Calculations on SiCl3N(C(CH3)(NCH3))(CH3) adsorbed on Ni/Si-terminated NiSi(010) (axes b < a < c) with rev-vdW-DF2 (remark: a lower, chelated state may have been missed) yield a shortest bond from adsorbate N to surface Si of 1.76 Å, a shortest bond from adsorbate C to surface Si of 2.02 Å, a shortest bond from adsorbate Cl to surface Ni of 2.58 Å, a longest C-N bond length within the adsorbate of 1.53 Å, a C-C bond length within the adsorbate of 1.53 Å and a N-Si bond length within the adsorbate of 1.71 Å.